Computed values

Ce1 N3 Tb2 (No. 164) was studied in HSE06 (remark: 4f levels left out), where its calculated bandgap equals 0.0 eV.
Within r2SCAN, La4Zn3 (R-3m) is found to have a mean atomic volume of 29 Å3/atom.
Within r2SCAN, Mg1 Rh2 Sc2 (No. 127) is found to have a formation enthalpy of -0.8 eV/atom.
As1 Ca2 O7 P1 (No. 8) was studied in r2SCAN, where its m*_DOS (electrons) equals 0.58 mₑ, its electron effective density of states (Nc) at 300 K equals 1.1e+19 cm⁻³, its splitting between the lowest and second-lowest conduction bands equals 1.89 eV, its effective mass of a hole (m*h) equals 4.9 mₑ, its effective hole mass for density of states calculations equals 5.0 mₑ and its VB effective density of states at 300 K equals 2.8e+20 cm⁻³.
Within r2SCAN, K3 O8 Pa1 V2 (No. 12) is found to have a potassium 3p occupation number per atom of 6.0, a centroid of the occupied K 3p PDOS (E_VBM = 0) of -14.59 eV, a protactinium 6d occupation number per atom of 1.6, a centroid of the occupied Pa 6d PDOS (E_VBM = 0) of -5.75 eV, a protactinium 5f occupation number per atom of 1.5 and a centroid of the occupied Pa 5f PDOS (E_VBM = 0) of -4.55 eV.
Within r2SCAN, Ag1 Cl6 Mg1 Rh1 (No. 163) is found to have an average Ag Bader charge of 0.69 e, an average Mg Bader charge of 1.74 e, an average Rh Bader charge of 1.02 e and an average Cl Bader charge of -0.57 e.
Within r2SCAN+rVV10, Bi2 Yb1 (No. 63) is found to have a hyperbolic window width of 0.00 eV and an average interband contribution to Im(ε) in the 800–2500 nm range of 48.
Al3 Au6 Ca2 (No. 167) was studied in r2SCAN, where its formation enthalpy equals -0.7 eV/atom.
cesium sodium hexacyanocobaltate(III) (Cs2NaCo(CN)6) (No. 14) was studied in r2SCAN, where its electron effective mass equals 33.00 mₑ.
Within r2SCAN+U+rVV10, Br6 K1 Ni1 Ru1 (No. 149) is found to have a m*_DOS (electrons) of 9.8 mₑ, an electron effective density of states (Nc) at 300 K of 7.6e+20 cm⁻³, an energy difference from the first conduction band to the next with the same spin of 1.08 eV, an effective mass of a hole (m*h) of 9.1 mₑ, an effective hole mass for density of states calculations of 7.2 mₑ and a VB effective density of states at 300 K of 4.9e+20 cm⁻³.
Fe1 In1 Nb2 (No. 123) was studied in r2SCAN, where its wavelength at the reflectance minimum equals 510 nm and its dip reflectivity R_dip equals 53 %.
Within r2SCAN+rVV10, C2H9N4O5P (No. 2) is found to have a shortest H–N bond length of 1.01 Å, a shortest H–O bond length of 1.01 Å, a shortest C–O bond length of 1.23 Å, a shortest C–N bond length of 1.32 Å and a shortest P–O bond length of 1.51 Å.